First-principles data

| Formula | Space group | Case | Method | Remark | Result |
|---|---|---|---|---|---|
| GeSi3 | Cm | +0.5% axial strain in the [100] direction | DFT (LDA) | doubtful | electron effective mass 0.27 m_e |
| Fe5Ni3 | C2 | - | PET-OMat-S (machine-learned potential) | - | bulk modulus 158 GPa |
| B2 NiMn | Pm-3m | - | WC | - | magnetic moment 2.1 μB/atom |
| Sb2Se2Te | - | sheet, +2.25% uniaxial strain in its plane, at right angles to a shortest lattice vector, other dimensions held | DFT (PBE) | - | hole mass (harmonic mean over directions) 0.772 m_e; energy relative to the unstrained cell 2.750 meV/atom; uniaxial stress, positive in tension 1.337 N/m |
| GeSiC2 | P-6m2 | - | vdW-DF-cx | - | hole mass (harmonic mean over directions) 0.472 m_e |
| FePtGe2 | P2_1 | - | PET-OMat-S (machine-learned potential) | - | volume 15 Å³/atom |
| cubic SrTiO3 | Pm-3m | +0.75% shear strain between [110] and [001] | DFT (PBEsol) | - | mean distance to the nearest neighbour 2.108 Å; shortest distance from Sr to its first shell of neighbours 2.748 Å; longest distance from Sr to its first shell of neighbours 2.762 Å |
| Au4PbBi | F-43m | -0.8% equibiaxial strain in (001) | DFT (PBEsol) | - | computed band gap 0.0 eV |